Computed values

Calculations on cubic pyrochlore Re₂Cd₂O₇ (gap: HSE06, wavelength: 248, period: 100, width: 30, height: 150) with Meep, on r2SCAN yield a wire-grid extinction ratio at 248 nm of 19.5 dB and a wire-grid transmittance at 248 nm of 45 %.
With r²SCAN, we obtain for a (331)-oriented surface of full-Heusler MnCo₂Ge a surface energy of 2.27 J/m².
With r²SCAN, we obtain for Au₂Ag₃K (P6/mmm, no. 191) a formation energy of -0.14 eV per atom.
Calculations on KSc2ZrO2N2 (R-3m) with r2SCAN+rVV10 yield a magnetic moment of 0.00 μB per atom.
Calculations on AlAuGeTe₄ (I4̄, no. 82) (temperature: 300) with r2SCAN+rVV10 yield a lattice thermal conductivity in its best direction at 300 K by the Boltzmann equation in r2SCAN of 1.38 W/(m K), a mean lattice thermal conductivity with one isotope of each element at 300 K by the Boltzmann equation in r2SCAN of 1.35 W/(m K), a share of the heat-carrying phonons' scattering that is by four-phonon collisions at 300 K by the Boltzmann equation in r2SCAN of 14.8 %, a free path beyond which half of the heat is carried at 300 K by the Boltzmann equation in r2SCAN of 55.4 nm, a lattice thermal conductivity along a at 300 K by the Boltzmann equation in r2SCAN of 1.38 W/(m K) and a lattice thermal conductivity along b at 300 K by the Boltzmann equation in r2SCAN of 1.38 W/(m K).
With rev-vdW-DF2, we obtain for Ge₉Te (Cmc2₁, no. 36) a formation energy of 0.03 eV per atom.
Calculations on InY₃Te₆ (Cmc2₁, no. 36) with HSE yield a theoretical band gap of 1.37 eV.
With HSE, we obtain for ordered Hg₀.₅Zn₀.₅Te (I4̄2d, no. 122) (temperature: 300) a lattice thermal conductivity in its best direction at 300 K by the Boltzmann equation in HSE06 of 1.69 W/(m K), a mean lattice thermal conductivity with one isotope of each element at 300 K by the Boltzmann equation in HSE06 of 1.63 W/(m K), a share of the heat-carrying phonons' scattering that is by four-phonon collisions at 300 K by the Boltzmann equation in HSE06 of 25.0 %, a free path beyond which half of the heat is carried at 300 K by the Boltzmann equation in HSE06 of 109.5 nm, a lattice thermal conductivity along a at 300 K by the Boltzmann equation in HSE06 of 1.59 W/(m K) and a lattice thermal conductivity along b at 300 K by the Boltzmann equation in HSE06 of 1.59 W/(m K).
Calculations on Au₅Si₃ (Imm2, no. 44) with GGA-PBEsol yield a formation energy of 0.09 eV per atom.
Calculations on Ag3TaO4 (P4122) with r2SCANh yield a theoretical band gap of 2.03 eV.
With r²SCAN, we obtain for a (331)-oriented surface of half-Heusler SnCoTa (F4̄3m, no. 216) (spin polarization neglected) (remark: may be polar) a surface energy of 2.51 J/m².
With r2SCAN with the gap of HSE06, with independent particles, we obtain for Ti₃Bi₃O₁₁ (P2/c, no. 13) a film's extinction coefficient k at 248 nm of 1.27 and a film's refractive index n at 248 nm of 3.04.
Calculations on Zn₃LaSrNaO₆ (Pna2₁, no. 33) with r²SCAN yield a lattice thermal conductivity in its best direction at 300 K by the Boltzmann equation in r2SCAN of 2.52 W/(m K).
With r2SCAN+rVV10, we obtain for PtIrHfScSb₂ (R3m, no. 160) a theoretical least direct gap of 0.41 eV.
With GGA-PBEsol, we obtain for Ga₂PdLi (Fm3̄m, no. 225) a phonon-limited resistivity at 300 K along the best direction of 9.95 μΩ cm, a ratio of the highest to the lowest resistivity by direction of 1.00, a phonon-limited resistivity at 77 K by Ziman's formula of 1.88 μΩ cm, a rise of the phonon-limited resistivity with temperature at 300 K of 0.355 % per K, a Drude lifetime of the electrons at 300 K of 9.7 fs and a plasma energy in PBEsol of 7.14 eV.
With r²SCAN, we obtain for a (321)-oriented surface of G-phase Al₁₂Mn a surface energy of 1.26 J/m².